First-principles data

Calculations on a neutral O vacancy (site 6 of 6) in Hf3ZrO8 (Pmm2) (24-atom cell, from the pure elements) with DFT-PBEsol (remark: doubtful: it includes the strain energy of another functional's geometry) yield a formation energy E_f of 6.64 eV.

With PET-OMat-S (machine-learned potential), we obtain for Ge substituting for Ga in GaAl3O6 (R3) (1 in 4) a substitution energy of 2.26 eV.

With rigid-ion Morse (force field), we obtain for MgSiO3 (001) (Pnma) (9.7-Å-thick slab) an E_surf of 1.93 J m⁻².

Calculations on TiTaAl4 (010) (Amm2) (3.9-Å-thick slab) with DFT-PBE yield a mean NN distance of 2.702 Å, a film thickness (nucleus to nucleus) of 2.257 Å and a minimum nearest-neighbour distance of 2.610 Å.

With DFT-PBEsol, we obtain for Mg substituting for Ag in AgTa2Sb3 (P-4m2) (1 in 4) an electronic DOS in a window of about ±0.4 eV centered on the Fermi energy of 0.481 states/eV per atom.

With DFT (r2SCAN), we obtain for Mo3CrN4 (11-20) (P-6m2) (5.6-Å-thick slab) (remark: doubtful) an E_surf of 2.39 J m⁻².

With DFT-PBEsol, we obtain for a neutral O vacancy (next to 2 Ti and 1 Zr) in HfZrTi2O8 (C222) (36-atom cell) (remark: doubtful: the moment doesn't fit the electron count, so bands are partly filled on this k-mesh) a calculated largest spacing between adjacent energy levels near the Fermi level of 2.819 eV and a calculated HOMO-LUMO gap of 0.000 eV.

Calculations on a freestanding sheet of CrGaS2Br2 (Pmm2) (2 layers thick) with DFT (LDA) yield a calculated band gap of 0.26 eV.

Calculations on Cd4SeS2Te (Pmm2) with Stillinger-Weber (force field) yield an isotropic shear modulus μ (Hill approximation) of 31.19 GPa, a modulus of elasticity (Hill average) of 78.37 GPa, a highest Γ-point phonon frequency of the simulation cell of 364.8 cm^-1, a mixing energy relative to Cd4Se3Te and Cd4S3Te in the Pmm2 structure of 3.247 meV per atom, a Hill-averaged Poisson ratio of 0.257 and an isotropic aggregate V_P of 4.196 km/s.

With DFT-PBEsol, we obtain for neutral Vac_{S} (next to 1 Mg and 3 Sc) in Sc4MgZnS8 (F-43m) (28-site supercell) an average displacement of first-nearest-neighbor atoms away from the defect site of -0.120 Å and a maximum change in position of a host atom of 0.600 Å.

With DFT-PBEsol, we obtain for Ru2Si (001) (Pnma) (3.7-Å-thick slab) an E_surf of 2.78 J m⁻².

Calculations on GaAlN2 (11-20) (R3m) (6.3-Å-thick slab) with DFT-PBEsol yield a mean NN distance of 1.843 Å, a film thickness (nucleus to nucleus) of 4.834 Å and a minimum nearest-neighbour distance of 1.793 Å.

With RPBE, we obtain for the (100) surface of TiSi (Cmmm) (7.3 Å film) a work function Φ of 3.79 eV.

Calculations on a thin (110)-oriented layer of KCl (thickness t ≈ 9 Å) with DFT (r2SCAN) yield an IP of 6.15 eV.

Calculations on a freestanding sheet of HfTaSe4 (C2/m) (3 layers thick) with PBE+D3(BJ) yield a work function Φ of 4.84 eV.

Calculations on Cs2KTeH (P4/mmm) with PET-OMat-S (machine-learned potential) yield a mean atomic volume of 39.4 Å^3/atom.

Calculations on Si3GeSn2 (100) (Imm2) (slab thickness 6.1 Å, H-passivated) with DFT-PBEsol yield an IP of 4.54 eV.

With DFT (r2SCAN), we obtain for Ti4CN3 (R-3m) a mean atomic volume of 9.7 Å^3/atom.

With DFT-PBEsol, we obtain for ZnCd2S3 (Cmc2_1) a highest Γ-point phonon frequency of the simulation cell of 316.0 cm^-1 and a mixing energy relative to ZnS and CdS in the P63mc structure of 2.939 meV per atom.

With MS2, we obtain for a freestanding sheet of SnPtS4 (C2/m) (layer number N = 1) an IP of 6.35 eV.

With DFT-PBEsol, we obtain for Zr4MnAl7 (Amm2) an electronic DOS in a window of about ±0.4 eV centered on the Fermi energy of 0.713 states/eV per atom, a spin polarisation in the vicinity of the Fermi level of -0.28 %, a largest local spin magnetic moment μ_spin of 2.437 μB and a mixing energy relative to ZrMn2 and ZrAl2 in the P63/mmc structure of 16.86 meV per atom.

With DFT-PBE, we obtain for Pd_{Au} in B2 MgAu (Pm-3m) (1 of 16 replaced) an electronic DOS in a window of about ±0.4 eV centered on the Fermi energy of 0.282 states/eV per atom.

Calculations on TaNbW12 (Cmmm) with DFT-PBE (remark: doubtful: the average over energy may be far from the value at the Fermi level itself, and can even change the other way) yield an electronic DOS in a window of about ±0.4 eV centered on the Fermi energy of 0.459 states/eV per atom.

With DFT (LDA), we obtain for Ge5Si (100) (Imm2) (slab thickness 6.0 Å, H-passivated) an E_surf with the bulk solid and H2 molecules as reference states of 0.138 J m⁻².